formula & symmetry & system & method & largest local d moment surviving at long times in the paramagnet [Bohr magnetons] & max. d-shell μ$_{inst}$ [Bohr magnetons] \\
\hline
Ba3HfFe2O9 & P-3m1 & - & PBEsol+DMFT & 3.885 & 4.033 \\
Mo$_3$TiC$_2$N$_2$ & P3m1 & - & PBEsol+DMFT & 0.196 & 1.729 \\
CaMnAsH & P4/nmm & (100) surface, 3.8 Å film & PBEsol+DMFT & 3.434 & 3.600 \\
MnK$_4$Br$_6$ & R$\bar{3}$c & - & PBEsol+DMFT & 4.876 & 4.888 \\